DFT results

* La3Rh2Pt7 (space group R-3m): r2SCAN ε_2 at 0.5 eV excluding the intraband (Drude) term 86, ε_2 at 0.75 eV excluding the intraband (Drude) term 42, ε_2 at 1 eV excluding the intraband (Drude) term 35, ε_2 at 1.25 eV excluding the intraband (Drude) term 38, ε_2 at 1.5 eV excluding the intraband (Drude) term 44, ε_2 at 2 eV excluding the intraband (Drude) term 26
* Ag7Au3In2 (space group Cmmm): r2SCAN ε_2 at 3 eV excluding the intraband (Drude) term 2.9, ε_2 at 5 eV excluding the intraband (Drude) term 3.5
* BaCa3Pt (space group Pmn21): r2SCAN+rVV10 ε_2 at 3 eV excluding the intraband (Drude) term 2.9, ε_2 at 5 eV excluding the intraband (Drude) term 3.2
* SrPd2In5 (space group Immm): r2SCAN ε_2 at 3 eV excluding the intraband (Drude) term 8.9, ε_2 at 5 eV excluding the intraband (Drude) term 4.5